When AlInO3 (P63/mmc, hexagonal) is calculated with r²SCAN, the theoretical lowest direct bandgap is 2.96 eV.
We ran r²SCAN+rVV10 on B3Cd2Ti2 (R-3m, rhombohedral) and found that its B_0 is 144 GPa.
When BaSc8Sn2Te8 (P2/m, monoclinic) is calculated with r²SCAN, the heat of formation is -1.30 eV atom⁻¹.
When the (01-12) facet of MgCN2 (magnesium carbodiimide) (R-3m, rhombohedral) is calculated with r²SCAN+rVV10, the ionization energy is 5.66 eV.